{"compound": "cubic ordered In₀.₂₅Al₀.₇₅As", "space_group": "P4̄3m", "system": "point defect Sn_As, ordered alloy", "method": "DFT (r2SCAN)", "distance from the Sn atom to its nearest neighbour, Al (charge 0) [Å]": 2.60, "displacement of the Sn atom from the lattice site (charge 0) [Å]": 0.07}